With MVS, we obtain for antiperovskite Mg3NBi a calculated smallest direct gap of 1.787 eV.

With PBEsol, we obtain for Sn3Si4Ge2C3 in Cm a volume of 18.4 Å³ per atom.